Computed values

splitting of surface-bound SiH3CH3 into adsorbed SiH2CH3 and one hydrogen adatom on the silicon-terminated (112) face of tetragonal WSi2 precovered with 8.0 chlorine atoms per square nanometer, 1.24 nm² cell / rev-vdW-DF2 (remark: not checked against measurements; the surface itself rearranges; the layer rearranges into a lower form than its reference; the layer rearranges into a higher form than its reference, and a lower one may exist; the layer has a lower arrangement that the search missed; may include a further rebuilding of the surface) / reaction energy for separately adsorbed reactants and products: 0.19 eV
gas-phase formation of Ti(OH)3I and HI from Ti(OH)2I2 and H2O by protonolysis / r²SCAN-D4//ωB97X-D3(BJ) (remark: the same calculation in ωB97M-V missed its lab check on activation energies; the saddle lies below the separated products) / activation enthalpy at 298 K relative to the separated reactants on the singlet surface: 2.7 kJ mol⁻¹
CO2/Rh(100) / r²SCAN+rVV10//rev-vdW-DF2 (remark: the same calculation in rev-vdW-DF2 missed its lab check) / adsorption energy, with more negative values meaning stronger binding: -0.75 eV / E_form (ref. H2O(g), CH4(g), H2(g)): 1.57 eV
bare NiAl(110), ordered monolayer of the phosphonic acid C11H23O3P (R-PO(OH)2 → RPO3H* + ½ H2, R = undec-10-enyl), 4.33 molecules per nm², 1 per cell / BEEF-vdW on rev-vdW-DF2 geometries (remark: not checked against measurements) / energy change per molecule on reaction of the gas with the uncoated surface (negative if energy is released): -2.82 eV / work function of the unfunctionalized surface: 4.93 eV
the reaction acac* + O* → CH3C(O)CHC(CH2)O* + OH* on Ir(100), acac: acetylacetonate / harmonic transition-state theory on optB88-vdW//rev-vdW-DF2 (remark: the same calculation in rev-vdW-DF2 missed its lab check on barriers) / log10(k_f/s⁻¹) at 200 °C, per site at unit coverages: 4.4 / log10(k_f/s⁻¹) at 300 °C, per site at unit coverages: 5.8 / log10(k_f/s⁻¹) at 400 °C, per site at unit coverages: 6.8 / log10(k_rev/s⁻¹) at 300 °C, per site at unit coverages: 2.5
bare zinc-blende ZnS(110), etch step *SH + *SH → *S + H2S(g) (H2S forming from SH and a neighbouring SH; once the site has reacted with 2 HBr), 1.22 nm² cell / HSE06-D3(BJ)//r²SCAN+rVV10 (remark: not checked against measurements; the initial surface may have a lower form) / E_a: 1.18 eV / E_TS − E_products(ads): 1.07 eV
bare Cu(110), gain peak (mostly the antisymmetric deformation of CH3 bonded to N) in the infrared difference spectrum (after less before, reacting groups only, field normal to the surface, 20 cm-1 line width) of the step SiMe3(NMe2) → SiMe3* + NMe2*, 1.1 nm² cell / r²SCAN+rVV10 (remark: such values missed their lab check in r2SCAN+rVV10; the product may have lower forms) / harmonic vibrational wavenumber ν̃: 1490 1/cm
dication [Co(C6H15NO3)(H2O)2]²⁺ in water, distorted octahedral, quartet, ligand bound by 3 alcohol OH and 1 amine N, protonated at coordinated alcohol O ×3; ligand, in any protonation state: triethanolamine / B3LYP-D4/C-PCM with no outer waters / shortest bond length from Co to the ligand's alcohol OH: 2.102 Å / longest bond length from Co to the ligand's alcohol OH: 2.135 Å / bond distance between the cobalt centre and the ligand's amine N atom: 2.198 Å / shortest Co–O(water) distance: 2.095 Å / largest Co–O_w bond distance: 2.204 Å
second reaction intermediate for hydrolysing the Si–O bond of Si(OH)F2–OSiH3 (a cluster representing SiO2) under acid conditions with H3O⁺ in water, 6 further explicit waters, etchant at 1 mol/L, associative path; at this point: adduct / B3LYP-D4/C-PCM / length of the Si–O bond to the leaving group: 1.654 Å
bond-breaking step (CH3)2NNH2* → CH3N(CH2)NH2* + hydrogen adatom on ruthenium (0001) with a preadsorbed CH2CHCHCH2 density of 2.0 nm⁻², 1.02 nm² cell / harmonic transition-state theory on rev-vdW-DF2 (remark: this method missed its lab check on clean surfaces' barriers; any barrier to entering the layer is left out; may be too fast, as any rise to the separated fragments isn't counted) / log10 of the unblocked reaction probability per gas-surface encounter at 300 °C (no blocking by the layer): -0.1
cubic Y2O3 [Ia-3, cubic], titanium replacing yttrium, charge 0, spin 1/2, on the Y site with 6 O at a mean 2.28 Å, about S6 symmetry, nucleus: Ti with 6 O at 2.14 to 2.16 Å, part of the defect and with the most spin / HSE06 / local spin population from Voronoi analysis: 0.920 electrons / net s-electron spin within the atom's projector augmented-wave sphere: 0.008 electrons / l = 1 component of the spin population in the atom's PAW sphere: 0.006 electrons / integrated d spin density inside the atomic PAW sphere: 0.864 electrons
Si-O bond breaking in Si(OH)3-OSi(CH3)3 by water attack aided by H3PO4 in water, as a cluster model of a silylated oxide or low-k film, 3 further explicit waters, etchant at 1 mol/L, an alternative to the lowest path found, associative path / PBE0-D3(BJ)/SMD//B3LYP-D4 (remark: this method missed its lab check; a structure keeps a stray imaginary mode; the vibrations don't confirm a saddle) / maximum Gibbs energy rise from the reactants or any minimum to a later transition state at 25 °C: 84.1 kJ mol⁻¹
interstitial oxygen impurity just beneath the (110) face of tungsten, the most weakly bound atom of an adsorbed layer of 10.5 O atoms/nm² (6 per cell), with the others left on the surface, most stable site 2.15 to 4.3 Å deep / rev-vdW-DF2 (remark: this method missed its lab check on pure metals) / ΔE relative to on-surface O: 4.50 eV
a-GaZnO (Ga:Zn = 1:2), O atom (neighbours Ga at 1.81 Å (which has 4 O), Ga at 1.83 Å (4 O), Zn at 1.99 Å (4 O)), defect-free, quenched sample 1, 1 eV broadening, energy scale calibrated to ZnO's measured peak / r²SCAN with half a core hole (remark: such values missed their lab check; a learned potential made the glass) / oxygen K-edge photoabsorption onset (defined by σ reaching 0.25 Mb): 532.90 eV / centroid energy of the O K-edge absorption spectrum between 528 and 548 eV: 539.01 eV / X-ray absorption peak energy E_p (O K edge, 1st of 3 peaks): 536.9 eV / O K-edge XAS peak position (peak 2 of 3): 538.4 eV / O K-edge photoabsorption peak location (no. 3 of 3): 546.5 eV
fluorinated wurtzite ZnO(10-10), with 11.9 F per nm², ligand transfer F* + ZrCl4 → Cl* + ZrFCl3, which hands Cl to a top Zn atom (originally bonded to 4 F and 1 O), 1.34 nm² cell / ωB97M-V//r²SCAN+rVV10 (remark: r2SCAN+rVV10 missed its lab check on barriers; a higher saddle may lie on the way; other bonds change too; the surface is metastable, as it has a lower form) / activation energy from the adsorbed state: 0.39 eV
gaseous Mo(PhEt)2, name: bis(ethylbenzene)molybdenum / binary-encounter-Bethe (BEB) theory on G0W0 levels//ωB97X-D3(BJ) (remark: not checked against measurements) / maximum total electron-impact ionization cross section: 51.7 Å² / electron energy at the peak of the ionisation cross section: 67 eV
C on Si's site near the interface of nitrided SiO2 on 4H-SiC(11-20), 6.8 Å into the 4H-SiC from interface 1, at a site bonded to 4 C / TASK (remark: one site in one model; shallow levels aren't counted) / stable charge state across the 4H-SiC band gap: 0.00 e
TS of the ligand exchange SnH2(CH3)2(g) + SiH4(g) → SnH3(CH3)(g) + SiH3CH3(g), singlet path / ωB97X-D3(BJ) / bond-forming Si···C distance: 2.22 Å / Mayer bond order of the developing silicon–carbon bond: 0.57
near-interface V_O–H complex for SiO2 on Si0.5Ge0.5(001) pseudomorphically strained to Si, 0.3 Å into the Si0.5Ge0.5 from interface 1 / HSE06 (remark: one site in one model) / net spin polarization N↑ − N↓ in charge state 0: 1 μ_B / shortest bond length of the H atom, to Si, charge state 0: 1.489 Å / q_IAO(H), charge state 0: -0.11 e / Hirshfeld spin population of the most spin-polarized atom, Si, charge state 0: 0.48 μ_B
CHCCH adsorbed on Al/Ru-terminated RuAl(110) / RPBE//rev-vdW-DF2 (remark: the same calculation in rev-vdW-DF2 missed its lab check) / E_form using CH4 gas and H2 gas as references: 4.59 eV
gaseous Ge(OH)(Me-amd), name: (N,N'-dimethylacetamidinato)(hydroxo)germanium / CCSD(T)//ωB97X-D3(BJ) (remark: not checked against measurements) / vertical ionisation energy (VIE): 8.18 eV / ionization energy (adiabatic): 7.57 eV / adiabatic electron affinity (AEA) for forming the rearranged anion: 0.05 eV / vertical photodetachment energy of the anion in its rearranged form: 1.00 eV
baddeleyite (ZrO2), gallium replacing zirconium, charge 0, spin 1/2, about C1 symmetry, nucleus: O with 1 Ga at 2.03 Å and 2 Zr at 2.03 to 2.05 Å, 2.71 Å from the atom with the most spin / r²SCAN on HSE06 geometries (remark: a lower, rearranged state exists) / electric quadrupole interaction constant eQV_zz/h of O-17: -0.81 MHz / local spin population from Voronoi analysis: 0.032 electrons
Si–Co–Si-terminated CoSi2(111) dosed from the pristine state to 3.6 adsorbed N per nm², 1.10 nm² cell / r²SCAN+rVV10 (remark: a rebuilt layer, which a real surface needn't reach; this coverage is unstable against its neighbours, or a lower structure was missed) / work function: 4.64 eV / shift in work function (ΔΦ) caused by the surface modification: -0.69 eV
monoclinic HfO2 [P2_1/c, monoclinic], defect pair of sulfur replacing oxygen and strontium replacing hafnium, charge +1, spin 1/2, on the O site with 3 Hf at a mean 2.08 Å, about C1 symmetry, nucleus: O with 4 Hf at 2.12 to 2.28 Å, 2.8 Å from the atom with the most spin / HSE06 (remark: this charge is never the stable one) / l = 1 component of the spin population in the atom's PAW sphere: 0.009 electrons